DFT results

[r2SCAN+rVV10] otherwise H-covered InN(0001), reaction SiH2(g) + NH2* → NH(SiH3)* (insertion in a surface bond) at a surface In atom, H on three top atoms in four, a neighbouring In bears H, 1.30 nm² cell (remark: the surface rearranged as it relaxed): length of the new Si-N bond in the product = 1.69 Å, length of the new Si-H bond in the product = 1.48 Å
[r2SCAN+rVV10] β-Si₃N₄(0001) surface with 6.0 NH₂/nm² and 6.0 NH/nm², reaction N-SiHCl2* + NH2 → N-SiHCl(NH2)* + Cl (ligand's substitution by a radical; following N-H* + SiHCl3 → N-SiHCl2* + HCl; the grafted Si is bonded to one NH of the surface), 1.50 nm² cell: length of the new Si-N bond in the product = 1.71 Å
[r2SCAN+rVV10] TiN(111) where the next N layer is entirely NH, reaction N-H* + Si2Cl6 → N-Si(SiCl3)Cl2* + HCl (first ligand exchange; SiCl3 = trichlorosilyl), 0.93 nm² cell: length of the new Si-N bond in the product = 1.71 Å